Calculated properties

compound & case & method & remark & infrared intensity (per cell, field normal to the surface) [km/mol] \\
\hline
α-cristobalite SiO2(101) with 4.9 single silanols per nm² & band of the bend of OH bonded to Si (mixed with the antisymmetric Al-O stretch of OH bonded to Al; the lower in wavenumber of 2 such; one mode per cell) at the reacting site before the step Al-O-H* + Hf(NMe2)4 → Al-O-Hf(NMe2)3* + HNMe2 (earlier: AlMe3 monomer binds at O-H and loses Me as CH4, then H2O replaces the grafted group's Me with OH, releasing CH4 (twice)), 1.6 nm² cell & rev-vdW-DF2 & not checked against measurements; less sure, as it couples to atoms that were held & 2.5 \\